With DFT-HSE06, we obtain for a Pb substitutional on Si (PbSi) in Sr5Ge2Si (I4/mcm, No. 140) (sublattice concentration 1/4) a density of states within about 0.4 eV of the Fermi level of 0.346 states/eV per atom. Calculations on Al2Ru3Ge (P2/m, No. 10) with DFT (LDA) yield a density of states within about 0.4 eV of the Fermi level of 0.582 states/eV per atom. Calculations on a neutral Al-on-Co antisite (AlCo) in Al3Co (Cmcm, No. 63) (24-atom simulation cell) with DFT-r2SCAN yield a density of states within about 0.4 eV of the Fermi level of 0.320 states/eV per atom. Calculations on Ni substituting for Fe in FeIr3 (Pm-3m) (1 in 8) with rev-vdW-DF2 (remark: doubtful) yield a density of states within about 0.4 eV of the Fermi level of 1.350 states/eV per atom, a spin polarisation near the Fermi level of 17.51 %, a net spin moment of the cell of 15.4 μB and a largest spin moment on one atom of 2.238 μB. With mBEEF, we obtain for Te substituting for S in Ag2CuSbS4 (I-42m) (1 in 16) a density of states within about 0.4 eV of the Fermi level of 0.170 states/eV per atom. With optB88-vdW, we obtain for Mg7Sb (P-6m2) (remark: doubtful) a density of states within about 0.4 eV of the Fermi level of 0.399 states/eV per atom. With DFT-r2SCAN, we obtain for a Hf substitutional on Ta (HfTa) (site 2 of 2) in MoWTa2N4 (P2/m, No. 10) (sublattice concentration 1/8) a density of states within about 0.4 eV of the Fermi level of 0.368 states/eV per atom. Calculations on a Nb substitutional on Hf (NbHf) in Zr3Hf2Sb3 (P63/mcm, No. 193) (sublattice concentration 1/8) with DFT-HSE06 yield a density of states within about 0.4 eV of the Fermi level of 0.660 states/eV per atom. Calculations on a neutral Au-on-Pd antisite in ZrRhPdAu (Pmmm) (32-atom cell) with DFT-HSE06 (remark: doubtful: the average over energy may be far from the value at the Fermi level itself, and can even change the other way) yield a density of states within about 0.4 eV of the Fermi level of 0.403 states/eV per atom. With DFT-PBEsol, we obtain for a K substitutional on Sr (KSr) (3-fold site) in AgSr2 (C2/m, No. 12) (sublattice concentration 1/24) a density of states within about 0.4 eV of the Fermi level of 0.793 states/eV per atom. Calculations on Pt2RhB (Pmmn, No. 59) with BEEF-vdW yield a density of states within about 0.4 eV of the Fermi level of 0.699 states/eV per atom. Calculations on a Se substitutional on Te (SeTe) in Ag3SiTe4 (I-42m, No. 121) (sublattice concentration 1/16) with DFT-HSE06 yield a density of states within about 0.4 eV of the Fermi level of 0.465 states/eV per atom.